DFT results

| Compound | Symmetry | Theory | Total spin moment (SOC included) [μB per formula unit] |
|---|---|---|---|
| Zr11Pt4Zn9 | #65 | r2SCAN | 1.26 |
| WPt12In3 | P4/mmm | r2SCAN | 0.11 |
| RaMn3(PO4)3 | #74 | r²SCAN+U | 14.00 |
| Rb4PaF10 | C2/m | r2SCAN | 1.00 |
| Ba6PtZn2 | #14 | r2SCAN | 0.14 |
| Fe5Sn | #65 | r2SCAN | 13.17 |
| Zr4Ir7Ga6 | Im-3m | r2SCAN | 0.00 |
| Cs5UO6 | #12 | r2SCAN | 0.61 |
| ZrV6Sn6 | #191 | r2SCAN | 0.77 |
| BaScMgSn2 | #119 | r2SCAN | 0.11 |
| BaNiHfS3 | #11 | r2SCAN | 0.11 |
| BiMn2InO6 | #146 | r²SCAN+U | 8.00 |